Q: What does TASK on r²SCAN geometries give for CdTe (F-43m) with Cu on 3.12% of the Cd sites (4.5×10²⁰ cm⁻³) (periodic array of neutral dopants, at the undoped r2SCAN+rVV10 lattice, no spin-orbit coupling) (remark: not checked against measurements)?
A: The energy difference between the valence band edge and the Fermi level (E<sub>v</sub> − E<sub>F</sub>) is 0.087 eV and the conduction band minimum relative to the Fermi level is 1.955 eV.

Task: estimate the DFT-r2SCAN result for AlAs (space group F-43m) doped with 3.4×10²⁰ cm⁻³ C occupying 1.56% of the As sublattice (periodically doped with neutral impurities, r2SCAN cell parameters from before doping, excluding SOC) (remark: not checked against measurements).
Answer: energy difference between the valence band edge and the Fermi level (E<sub>v</sub> − E<sub>F</sub>) 0.085 eV and conduction band minimum relative to the Fermi level 1.877 eV

Task: estimate the DFT-r2SCAN result for GaSb (space group F-43m) doped with 2.7×10²⁰ cm⁻³ C occupying 1.56% of the Sb sublattice (ordered doping with neutral centers, lattice parameters constrained to undoped r2SCAN+rVV10 values, excluding spin-orbit coupling) (remark: not checked against measurements).
Answer: energy difference between the valence band edge and the Fermi level (E<sub>v</sub> − E<sub>F</sub>) 0.154 eV and conduction band minimum relative to the Fermi level 0.556 eV

Q: What does TASK on r²SCAN geometries give for BP (space group F-43m) doped with 6.7×10²⁰ cm⁻³ Ge occupying 1.56% of the P sublattice (periodically doped with neutral impurities, r2SCAN cell parameters from before doping, excluding SOC) (remark: not checked against measurements)?
A: The rigid-band Fermi energy measured downward from the valence band edge of the dopant-free host at matched hole density is 0.260 eV and the electronic density of states at E<sub>F</sub> from the undoped band structure, held rigid with the same number of valence band holes is 4e+21 per eV per cm³.

Task: estimate the DFT-r2SCAN result for ZnTe (space group F-43m) doped with 2.8×10²⁰ cm⁻³ As occupying 1.56% of the Te sublattice (ordered doping with neutral centers, lattice parameters constrained to undoped r2SCAN+rVV10 values, excluding spin-orbit coupling) (remark: not checked against measurements).
Answer: energy difference between the valence band edge and the Fermi level (E<sub>v</sub> − E<sub>F</sub>) 0.098 eV and conduction band minimum relative to the Fermi level 1.920 eV

Task: estimate the DFT-r2SCAN result for SiGe (F-43m) with Zn on 1.56% of the Ge sites (3.7×10²⁰ cm⁻³) (ordered alloy, periodic array of neutral dopants, at the undoped r2SCAN lattice, no spin-orbit coupling) (remark: not checked against measurements).
Answer: rigid-band Fermi energy measured downward from the valence band edge of the dopant-free host at matched hole density 0.296 eV and electronic density of states at E<sub>F</sub> from the undoped band structure, held rigid with the same number of valence band holes 4e+21 per eV per cm³

Task: estimate the DFT-r2SCAN result for AlSb (space group F-43m) doped with 2.7×10²⁰ cm⁻³ Be occupying 1.56% of the Al sublattice (ordered doping with neutral centers, lattice parameters constrained to undoped r2SCAN+rVV10 values, excluding spin-orbit coupling) (remark: not checked against measurements).
Answer: energy difference between the valence band edge and the Fermi level (E<sub>v</sub> − E<sub>F</sub>) 0.110 eV and conduction band minimum relative to the Fermi level 1.564 eV

Task: estimate the DFT-r2SCAN result for InSb (space group F-43m) doped with 4.5×10²⁰ cm⁻³ Mg occupying 3.12% of the In sublattice (ordered doping with neutral centers, lattice parameters constrained to undoped r2SCAN+rVV10 values, excluding spin-orbit coupling) (remark: not checked against measurements).
Answer: rigid-band Fermi energy measured downward from the valence band edge of the dopant-free host at matched hole density 0.200 eV and electronic density of states at E<sub>F</sub> from the undoped band structure, held rigid with the same number of valence band holes 3.6e+21 per eV per cm³

Task: estimate the TASK on r²SCAN geometries result for cubic BN (F-43m) with C on 6.25% of the N sites (5.3×10²¹ cm⁻³) (periodic array of neutral dopants, at the undoped r2SCAN lattice, no spin-orbit coupling) (remark: not checked against measurements; the Fermi level is uncertain).
Answer: energy difference between the valence band edge and the Fermi level (E<sub>v</sub> − E<sub>F</sub>) 0.391 eV and conduction band minimum relative to the Fermi level 5.463 eV

Task: estimate the HSE06 on r²SCAN geometries result for P-4m2 GaAlAs<sub>2</sub> with 6.8×10²⁰ Mg atoms/cm³ occupying 6.25% of the Al positions (ordered alloy, periodically repeated neutral dopants, lattice constants fixed at the undoped r2SCAN values, no SOC) (remark: not checked against measurements).
Answer: E<sub>VBM</sub> − E<sub>F</sub> of the pure host at equal hole concentration with a homogeneous compensating background charge 0.200 eV

Task: estimate the DFT-r2SCAN result for Cd-doped InAlP<sub>2</sub> (P-4m2, 1.4×10²¹ cm⁻³, 12.5% of In sites substituted) (ordered alloy, periodically repeated neutral dopants, lattice constants fixed at the undoped r2SCAN values, no SOC) (remark: not checked against measurements).
Answer: energy difference between the valence band edge and the Fermi level (E<sub>v</sub> − E<sub>F</sub>) 0.267 eV and conduction band minimum relative to the Fermi level 2.146 eV

Task: estimate the LAK on r²SCAN geometries result for GaAs (space group F-43m) doped with 3.4×10²⁰ cm⁻³ Ca occupying 1.56% of the Ga sublattice (periodically doped with neutral impurities, r2SCAN cell parameters from before doping, excluding SOC) (remark: not checked against measurements).
Answer: rigid-band Fermi energy measured downward from the valence band edge of the dopant-free host at matched hole density 0.141 eV and electronic density of states at E<sub>F</sub> from the undoped band structure, held rigid with the same number of valence band holes 3.7e+21 per eV per cm³